| formula | space group | system | functional | remark | result |
|---|---|---|---|---|---|
| a-In-Zn-O (cation ratio In:Zn = 2:1) | - | O atom (neighbours Zn at 1.92 Å (which has 3 O), In at 2.14 Å (6 O), In at 2.16 Å (4 O), Zn at 2.16 Å (4 O); 2.55 Å from the defect) at an O vacancy with one H 2.6 Å away (charge 0; as H on metal; the missing O was bonded to 3 In and 1 Zn; the metals nearest to the vacant site are In at 1.8 Å, Zn at 1.9 Å, In at 2.2 Å, In at 2.7 Å and In at 3.4 Å) | HSE06 on r2SCAN geometries | a learned potential made the glass; the structure isn't a minimum in HSE06; it may ionize in a larger cell; this form is never the stable one in HSE06 | integrated s spin density within the atom's PAW sphere 0.005 electrons; spin-up minus spin-down p occupancy of the atom's PAW sphere 0.043 electrons |
| Al$_5$Mo | R$\bar{3}$c | vacancy-N pair ($\mathrm{Vac_{Mo}}$–$\mathrm{N_{i}}$) | LAK + defect scattering theory | not checked against measurements; probably only metastable against splitting into two defects | average residual resistivity per at.% over crystal directions, dilute limit 86.1 μΩ cm per at.% |